When an ordered monolayer of the silanetriol C10H7F17O3Si (O-H* + R-Si(OH)3 → O-Si(OH)2R* + H2O, R = 1H,1H,2H,2H-perfluorodecyl) on (0001) plane of low quartz (α-SiO₂) with a silanol number of 9.7 OH/nm² (all geminal) (grafting density 3.25 molecules/nm², 2 per simulation cell) is calculated with rev-vdW-DF2 (remark: this kind of calculation missed its lab check; such tilts were far too large; the silanes aren't cross-linked), the average chain tilt angle with respect to the surface normal is 35.5 deg.